DFT results

At the MACE-MPA-0 (machine-learned potential) level, Ti2Ru4Ni2B in I4/mmm shows an energy of formation of -0.37 eV/atom. According to DFT-r2SCAN, BaIr2B2 in I4/mmm has an energy of formation of -0.61 eV/atom. According to DFT-HSE06, Ti₂Sn in #194 has an energy of formation of -0.38 eV/atom. At the DFT-PBEsol level, Hg₅ZnSTe₅ in #156 shows an energy of formation of -0.18 eV/atom. According to DFT (LDA), Ru₇Co in #225 (remark: doubtful: it includes the strain energy of another functional's geometry) has an energy of formation of 0.15 eV/atom. At the PET-OMat-S (machine-learned potential) level, LuCo₅ in #191 shows an energy of formation of -0.13 eV/atom. According to DFT-PBEsol, Fe₁₄CoGa in #65 has an energy of formation of -0.03 eV/atom. According to DFT (LDA), Hf₂OsPdP₂ in #115 has an energy of formation of -0.72 eV/atom. According to WC, Cs2AgCoCl6 in P-3m1 (remark: doubtful: it includes the strain energy of another functional's geometry) has an energy of formation of -1.21 eV/atom. At the r2SCAN+D3(BJ) level, As2S3O2 in C2/c (remark: doubtful) shows an energy of formation of -0.28 eV/atom. At the BEEF-vdW level, Au₂C₃S₃ in #2 (remark: doubtful: it includes the strain energy of another functional's geometry) shows an energy of formation of 0.09 eV/atom. According to DFT (LDA), Hf₃ScP₄ in #156 (remark: doubtful: it includes the strain energy of another functional's geometry) has an energy of formation of -1.43 eV/atom. According to RPA@r2SCAN, SnSi₅N₈ in #216 has an energy of formation of -0.80 eV/atom. According to DFT-HSE06, Ca₂Cr₂O₅ in #123 (remark: not the ground state) has an energy of formation of -2.46 eV/atom. According to RPA@r2SCAN, Cd₂GeSiN₄ in #121 has an energy of formation of -0.22 eV/atom. At the PET-OMat-S (machine-learned potential) level, VNi in #123 shows an energy of formation of -0.19 eV/atom.